AlNb2Mo [P4/mmm] | GGA-PBEsol | isotropic aggregate VP: 5.941 km/s | transverse acoustic velocity vT in polycrystalline form: 2.974 km/s | Debye temperature from elastic constants: 390.4 K
NiCo2 [Fd-3m] | MACE-MPA-0 (machine-learned potential) | isotropic aggregate VP: 6.154 km/s | transverse acoustic velocity vT in polycrystalline form: 3.111 km/s | Debye temperature from elastic constants: 459.4 K
yttrium monoselenide [F-43m] | GGA-PBEsol | isotropic aggregate VP: 3.818 km/s | transverse acoustic velocity vT in polycrystalline form: 1.221 km/s | Debye temperature from elastic constants: 131.3 K
Mg2ZnAl [Amm2] | GGA-PBEsol | isotropic aggregate VP: 5.308 km/s | transverse acoustic velocity vT in polycrystalline form: 2.860 km/s | Debye temperature from elastic constants: 359.0 K
CoPTe [P2_13] | PET-OMAD-S (machine-learned potential) | isotropic aggregate VP: 5.799 km/s | transverse acoustic velocity vT in polycrystalline form: 3.436 km/s | Debye temperature from elastic constants: 448.6 K
Fe7Ni [Pmmm] | GGA-PBEsol | isotropic aggregate VP: 5.897 km/s | transverse acoustic velocity vT in polycrystalline form: 3.130 km/s | Debye temperature from elastic constants: 468.5 K
Cr4CoGaS8 [F-43m] | MACE-MPA-0 (machine-learned potential) | isotropic aggregate VP: 5.182 km/s | transverse acoustic velocity vT in polycrystalline form: 2.969 km/s | Debye temperature from elastic constants: 376.9 K
NaBi2 [Fd-3m] | MACE-MPA-0 (machine-learned potential) | isotropic aggregate VP: 2.368 km/s | transverse acoustic velocity vT in polycrystalline form: 0.999 km/s | Debye temperature from elastic constants: 103.7 K
Cr2Ni2AgAu3 [Fmmm], on the lattice of Cr2Pd2AgAu3 | GGA-PBEsol | isotropic aggregate VP: 3.698 km/s | transverse acoustic velocity vT in polycrystalline form: 1.869 km/s | Debye temperature from elastic constants: 249.7 K
ErPdAs [F-43m] | PET-OMat-S (machine-learned potential) | isotropic aggregate VP: 4.064 km/s | transverse acoustic velocity vT in polycrystalline form: 2.079 km/s | Debye temperature from elastic constants: 250.6 K
gallium phosphide [Pa-3], on the lattice of GaAs | GGA-PBEsol | isotropic aggregate VP: 5.127 km/s | transverse acoustic velocity vT in polycrystalline form: 3.401 km/s | Debye temperature from elastic constants: 402.8 K; vs expt.: unstrained GaP (F-43m): longitudinal speed of sound = 6.3 km/s, transverse speed of sound = 3.75 km/s; unstrained GaP (zincblende, F-43m): Debye temperature = 456 K
L10 NiPd [P4/mmm] | GGA-PBEsol | isotropic aggregate VP: 5.405 km/s | transverse acoustic velocity vT in polycrystalline form: 2.742 km/s | Debye temperature from elastic constants: 393.2 K